When sodium tantalate (R-3, rhombohedral) is calculated with HSE06, on the structure from r²SCAN, the electronic permittivity in HSE06 is 3.35.